Calculated properties

Rh adatom on Rh(100) | r2SCAN+rVV10 | closest Rh separation at the diffusion saddle point (lowest-barrier hop): 2.35 Å | transition-state height above the clean surface's topmost atom, for the lowest-barrier hop: 1.83 Å | q_Bader at the saddle point of the easiest hop: 0.04 e | absolute Hirshfeld spin moment of the adatom at the saddle point of the easiest hop: 1.21 Bohr magnetons